Within r2SCAN+rVV10, Ag₂CuPO₄ in P-1 is found to have a formation energy per atom of -1.28 eV/atom.

Within r2SCAN, LaMnFeCrN₄ in P4/nmm is found to have a formation energy per atom of -0.65 eV/atom.